- clean (001)-oriented monoclinic HfO2 surface, surface Hf atom (bonded to 5 O, and to S of the adsorbate; 0.8 Å below the adsorbate-free surface's top heavy atom) beside reacted EtSH (split into C2H5S (on Hf) and H (on O)), adsorbed at an areal density of 0.95/nm²: PBEsol ΔSCF on r²SCAN+rVV10 geometries (remark: its lab check passed, but had no case like this; the surface is metastable, as it has a lower form; its calibration, in a metal, may not carry over; other products may be lower; less sure for a transition metal in a compound) core-level Hf 4f7/2 binding energy (from the vacuum level of the adsorbate-free surface, calibrated to one measured line) 21.60 eV